First-principles data

RPBE//rev-vdW-DF2 run on SiH3N(CH3)2 adsorbed on Si-terminated CoSi2(111) precovered with 3.4 (EtCp) per nm², slab cell with a surface area of 1.49 nm² (remark: the same calculation in rev-vdW-DF2 missed its lab check on clean surfaces; the layer has a lower arrangement that the search missed; the clean surface's cell may differ in width; it binds differently on the clean surface) finished: change in adsorption energy from the clean surface (positive if weaker) = 0.15 eV
r2SCAN meta-GGA run on intermetallic ScAl (#221), Ga_{Sc} finished: Bader charge of Ga = -0.96 e, magnetic moment of Ga = 0 μB, relaxation volume = -3.3 Å³, shortest Ga-Al distance = 2.76 Å, shortest Ga-Sc distance = 3.12 Å
rev-vdW-DF2 run on (101) surface of α-cristobalite SiO2 with 4.9 Q³ silanols/nm², band of the symmetric C-H stretch of CH2 bonded to C and N (mixed with the symmetric C-H stretch of CH3 bonded to N; the lower in wavenumber of 2 such; one mode per cell) at the reacting site after the step O-H* + Hf(NEtMe)4 → O-Hf(NEtMe)3* + HNEtMe, 1.6 nm² per periodic cell (remark: such values missed their lab check in r2SCAN+rVV10; the product may have lower forms) finished: harmonic wavenumber = 2835 cm-1
TASK run on Sc on Hf's site near the interface of monoclinic HfO2(001) on amorphous SiO2, site 1.1 Å inside monoclinic HfO2, counted from interface 2, coordinated to 7 O (remark: one site in one model; involves a charge at which the stack's own anions bond to each other; the same calculation in HSE06 missed its lab check) finished: effective correlation energy U (charge 0) = 0.26 eV
GGA-PBEsol run on clean Ru(0001), band of the skeletal bend at N bonded to two C and Ta (mixed with the Ta-N stretch of N bonded to two C and Ta; rock of CH3 bonded to N; one mode per cell) at the reacting site after the step Ta(NMe2)5 → Ta(NMe2)4* + NMe2*, 1.0 nm² per periodic cell (remark: not checked against measurements; another conformer than in r2SCAN+rVV10; the product may have lower forms) finished: infrared intensity (per cell, field normal to the surface) = 5.6 km/mol
DD-r2SCAN run on sinoite (Si2N2O), (N_{O}–V_{O}) defect complex, ground-state configuration in each charge state (remark: the supercell may bias an open shell's anisotropy; not checked against measurements) finished: lowest principal value of the elastic dipole (positive if it expands the crystal) (charge 0) = -14.3 eV, middle principal value of the elastic dipole (positive if it expands the crystal) (charge 0) = -3.8 eV, highest principal value of the elastic dipole (positive if it expands the crystal) (charge 0) = -0.8 eV
r2SCAN meta-GGA run on Ni at the coincidence interface of Mo(110) with N-terminated TiN(111), substituting on the most open Mo site, one solute atom per 0.98 nm², matched at 14:13 surface cells, rotated by 0.8°, TiN strained by 0.2% and -2.7% (remark: not checked against measurements; an idealized interface, with no sites tried inside the TiN) finished: segregation energy from a substitutional site in bulk Mo (negative if bound) = -0.32 eV
HSE06 hybrid DFT run on O_i near the a-HfO2/a-InGaZn4O7 interface, depth 1.6 Å in amorphous HfO2 measured from interface 2, 1 O bonds in the +2 charge state, 1 Hf + 1 In + 2 Zn bonds in the -2 charge state (remark: one site in one model; its depth differs with its charge; this method missed its lab check) finished: isotropic O-17 hyperfine coupling of the atom with the most spin (charge state +2) = -42.8 MHz
r2SCAN meta-GGA run on substitutional Ti on the Ru site of the Σ9(221)[1-10] symmetric tilt grain boundary in CsCl-type RuAl, segregant areal density 1.25 nm^-2 (remark: not checked against measurements) finished: segregation energy from the same sort of site in bulk RuAl (negative if bound) (most stable site) = -0.94 eV
HSE06 on r2SCAN geometries run on amorphous In-Ga-Zn oxide (In:Ga:Zn = 2:3:1), H atom (neighbours Ga at 1.54 Å (which has 3 O); nearest O at 2.56 and 2.59 Å) at an O vacancy holding one H (charge -1; as H on metal; the missing O was bonded to 1 In and 2 Ga; nearest metals Ga at 1.7 Å, In at 1.8 Å, Ga at 2.1 Å, Ga at 3.0 Å and Ga at 3.5 Å) (remark: such values missed their lab check, which had only other elements; a learned potential made the glass; the structure isn't a minimum in HSE06; metals trap two of the electrons, and in HSE06 such forms are almost never as stable as charge +1; includes a lasting rearrangement of the glass) finished: quadrupole coupling C_Q of ²H = 0.083 MHz, field-gradient asymmetry η = 0.03
r2SCAN on HSE06 geometries run on alpha-GaN, (Al_{Ga}–Zn_{Ga}) defect complex, charge 0, spin 1/2, about C1 symmetry, nucleus: Ga with 4 N at 1.93 to 1.96 Å, 1.95 Å from the atom with the most spin, the highest in isotropic coupling's size of 3 such (remark: the isotropic part lacks core polarization; in a test radical the isotropic part was over 25% off the all-electron value) finished: isotropic ⁶⁹Ga hyperfine coupling a = -74.6 MHz, axial ⁶⁹Ga hyperfine coupling b (A∥ = a + 2b) = 1.65 MHz
HSE06 hybrid DFT run on monoclinic HfO2 (#14), (In_{Hf}–H_{i}) defect complex, charge +1, spin 1/2, about C1 symmetry, nucleus: H with 1 O at 0.97 Å and 1 Hf at 2.40 Å, part of the defect, 2.88 Å from the atom with the most spin finished: principal ¹H hyperfine value (smallest in size) = -1.93 MHz, principal ¹H hyperfine value (middle in size) = -3.42 MHz, principal ¹H hyperfine value (largest in size) = 4.08 MHz
HISS run on interstitial H in amorphous In-Sn-Zn oxide (In:Sn:Zn = 3:1:2), 145-atom sample no. 3, Fermi level at the conduction band minimum, against ½H2 (remark: a learned potential made the glass; not checked against measurements) finished: formation energy at the most stable site (charge +1) = -1.03 eV, formation energy at the most stable site (charge -1, counting only the hydride at -1) = 0.77 eV, formation energy at the most stable site (charge -1, as a hydroxyl beside two trapped electrons) = -0.15 eV
r2SCAN+rVV10 on rescaled rev-vdW-DF2 geometries run on Cl diffusion into the Al-terminated θ-CuAl2(001) surface, 1.4 Cl nm⁻², initial state: lowest-energy site ≤ 2.15 Å deep, final state: lowest-energy site 2.15–5 Å deep (remark: not checked against measurements) finished: overall barrier (without zero-point energy) = 0.67 eV
HSE06-D3//r2SCAN+rVV10 run on CF2 adsorbed on a fluorinated MgO(111) surface with 13.1 F per nm² in bridging sites, molecular adsorption, coverage 1.09 nm⁻² (remark: not checked against measurements) finished: adsorption energy (negative if bound) = -0.15 eV
HSE06 ΔSCF run on 4H-SiC/SiO2 heterostructure formed on the polar faces (model no. 3), C atom (bonded to 1 P at 1.83 Å and 3 Si at 1.94 to 2.02 Å; bonded to the added P; 1.2 Å into the 4H-SiC from the interface at the Si face (0001) of 4H-SiC) at a Si dangling bond (backed by three C) with P in place of the Si (charge +1; spin moment 1 μB; 0.8 Å into the 4H-SiC from the interface at the Si face (0001) of 4H-SiC) in a stack (remark: atoms' shifts narrowly missed their lab check; one small model of the interface; the mean of any spin-split line) finished: core-level C 1s binding-energy shift (relative to the mean line inside the 4H-SiC without the defect) = 1.77 eV
ωB97X-D3(BJ) run on gas-phase formation of TiH4 and SiH3Cl from TiH3Cl and SiH4 via ligand exchange finished: activation entropy at 298 K and 1 bar (from separated reactants, singlet path) = -139.5 J/(mol K), zero-point contribution to the activation enthalpy (from separated reactants, singlet path) = 8.6 kJ/mol
HSE06 on r2SCAN geometries run on SiC (#186), Ni_i at the C core of the vacancy-type Frank partial, 4H polytype, b = 1/4[0001], line direction ⟨11-20⟩, fault plane (0001), lowest-energy core found, one defect every 12.3 Å along the line (remark: the same calculation in r2SCAN missed its lab check in Si; the clean core has a lower form, which was corrected for; the core shifts or is rebuilt, so it depends on the defects' spacing) finished: binding energy to the dislocation (positive if they attract, Fermi level 0.74 eV above the valence band) = 4.53 eV, binding energy to the dislocation (positive if they attract, Fermi level 2.27 eV above the valence band) = 3.68 eV
HSE06 on r2SCAN geometries run on amorphous In-Ga-Zn-O (In:Ga:Zn = 3:2:1), O atom (bonded to 1 In, 1 Ga and 2 Zn; 2.87 Å from the defect) at an O vacancy (charge 0; the missing O was bonded to 1 In, 1 Ga and 2 Zn; nearest metals Ga at 1.7 Å, Zn at 2.0 Å, In at 2.4 Å, Zn at 2.5 Å and Ga at 3.2 Å) (remark: such values missed their lab check; a learned potential made the glass) finished: quadrupole coupling C_Q of ¹⁷O = -2.01 MHz
r2SCAN+rVV10 run on hydroxylated alpha-Al2O3 (0001) carrying 15.3 × 10¹⁴ bridging OH/cm², band of the Si-O stretch of O bonded to two Al and Si (one mode per cell) at the reacting site after the step O-H* + Si(nPr)Cl3 → O-Si(nPr)Cl2* + HCl, 1.4 nm² per periodic cell (remark: not checked against measurements; the product may have lower forms) finished: infrared intensity (per cell, field normal to the surface) = 140 km/mol
harmonic transition-state theory on r2SCAN+rVV10//rev-vdW-DF2 run on MoI4* dissociation to MoI3* + I* over Si-precovered, Si-terminated tetragonal MoSi2(112) (16.9 adatoms/nm²), slab cell with a surface area of 1.24 nm² (remark: the same calculation in rev-vdW-DF2 missed its lab check on clean surfaces' barriers; the layer has a lower arrangement that the search missed; the surface itself rearranges; counts from the reactant's rearranged layer; may be too fast, as any rise to the separated fragments isn't counted) finished: log10 of the reaction probability per collision from the gas (300 °C) = 0.0
binary-encounter-Bethe (BEB) theory on G0W0 levels//ωB97X-D3(BJ) run on gaseous BCl3(NHMe2), name: trichloro(dimethylamine)boron (remark: not checked against measurements) finished: total electron-impact ionization cross section at 100 eV = 20.0 Å², total electron-impact ionization cross section at 200 eV = 15.6 Å², total electron-impact ionization cross section at 500 eV = 8.96 Å², total electron-impact ionization cross section at 1000 eV = 5.39 Å²
RPBE//r2SCAN+rVV10 run on hydroxylated bixbyite Y2O3(111), with 3.1 bridging OH per nm², etch step HF(g) → F (on 1 Y) + H (on 1 O) (HF splitting its H-F bond, starting over Y and O), 1.94 nm² slab cell (remark: not checked against measurements) finished: reaction energy (from the separated reactants to the product) = -1.42 eV
HSE06 hybrid DFT run on zinc-blende GaP, V_{P}, total magnetic moment 1 μB for q = -2 and 0 μB for q = -3 (remark: one charge is never the lowest (negative U); the same atoms are lower as another defect; the carrier changes its orbital on the way; such barriers missed their lab check, and real ones can be far lower) finished: classical capture barrier from the configuration-coordinate curves (electron capture at charge -2) = 0.03 eV, Marcus capture barrier (electron capture at charge -2) = 0.03 eV